[HSE06 ΔSCF on r²SCAN+rVV10 geometries] pristine (001) facet of m-HfO2, surface Hf atom (bonded to 6 O, and to F of the adsorbate; 1.2 Å below the adsorbate-free surface's top heavy atom) beside intact adsorbed hexafluorobutadiene, areal coverage of 0.95 per square nanometer (remark: its lab check passed, but had no case like this; the surface is metastable, as it has a lower form; at best metastable, as a reacted form is lower; a bond of the surface opens; less sure for a transition metal in a compound): ΔEB(Hf 4f7/2) relative to the substrate line = 0.29 eV